Computed values

Calculations on BaMg₂P₂ (P3̄m1, #164) with perturbation theory for the dielectric response (r2SCAN) yield an optical dielectric constant entering the Fröhlich polaron model of 7.24.
With perturbation theory for the dielectric response (r2SCAN), we obtain for KScSe₂ (R3̄m, #166) an optical dielectric constant entering the Fröhlich polaron model of 5.82.
With perturbation theory for the dielectric response (r2SCAN), we obtain for GeO₃Sn (R3̄, #148) an optical dielectric constant entering the Fröhlich polaron model of 4.44.
Calculations on CsCu₃S₂ (P3̄m1, #164) with perturbation theory for the dielectric response (r2SCAN) yield an optical dielectric constant entering the Fröhlich polaron model of 5.00.
Calculations on half-Heusler lithium zinc phosphide with r²SCAN yield an optical dielectric constant entering the Fröhlich polaron model of 8.77 and a zero-frequency permittivity ε(0) used in polaron modelling of 14.2.
With perturbation theory for the dielectric response (r2SCAN), we obtain for ZnGeI2F2 (C2) an optical dielectric constant entering the Fröhlich polaron model of 3.92.
With perturbation theory for the dielectric response (r2SCAN), we obtain for CaNaP (P6̄2m, #189) an optical dielectric constant entering the Fröhlich polaron model of 6.92.
With perturbation theory for the dielectric response (r2SCAN), we obtain for K₂Se₆Sn₂Zn (P4/ncc, #130) an optical dielectric constant entering the Fröhlich polaron model of 5.39.
Calculations on Be2GeSe4 (I-4) with perturbation theory for the dielectric response (r2SCAN) yield an optical dielectric constant entering the Fröhlich polaron model of 7.03.
Calculations on K2Sc2Se3S (R3m) with perturbation theory for the dielectric response (r2SCAN) yield an optical dielectric constant entering the Fröhlich polaron model of 5.69.
Calculations on KScSeS (R-3m) with perturbation theory for the dielectric response (r2SCAN) yield an optical dielectric constant entering the Fröhlich polaron model of 5.53.
Calculations on P₂PtRb₂ (Cmcm, #63) with perturbation theory for the dielectric response (r2SCAN) yield an optical dielectric constant entering the Fröhlich polaron model of 7.01.
Calculations on Li2Cd2AsI3 (P-4m2) with perturbation theory for the dielectric response (r2SCAN) yield an optical dielectric constant entering the Fröhlich polaron model of 4.81.
With perturbation theory for the dielectric response (r2SCAN), we obtain for Br₃InRb (R3̄, #148) an optical dielectric constant entering the Fröhlich polaron model of 4.24.
Calculations on P₂Sr₂Zn (Pmmn, #59) with r²SCAN yield an optical dielectric constant entering the Fröhlich polaron model of 8.23 and a zero-frequency permittivity ε(0) used in polaron modelling of 18.1.
With perturbation theory for the dielectric response (r2SCAN), we obtain for CaTe₄Y₂ (P2/m, #10) an optical dielectric constant entering the Fröhlich polaron model of 7.28.
With perturbation theory for the dielectric response (r2SCAN), we obtain for Se₄SrY₂ (P2/m, #10) an optical dielectric constant entering the Fröhlich polaron model of 5.51.
With perturbation theory for the dielectric response (r2SCAN), we obtain for Mg3SbBr3 (Pm-3m) an optical dielectric constant entering the Fröhlich polaron model of 5.17.